1. hexagonal Na5 P12 Ru19 (P-62m): DFT (r2SCAN) ΔE$_{f}$ -0.5 eV atom⁻¹
2. orthorhombic Bi2 Cs1 Tl3 (Cmmm): r²SCAN+rVV10 ΔE$_{f}$ 0.0 eV atom⁻¹
3. triclinic Cr1 O16 Pt3 S4 (P-1): DFT (r2SCAN) ΔE$_{f}$ -1.1 eV atom⁻¹
4. rock-salt neodymium monotelluride: DFT (PBEsol) ΔE$_{f}$ -1.5 eV atom⁻¹ [experimental value: formation enthalpy = -72 kcal/mol (298 K)]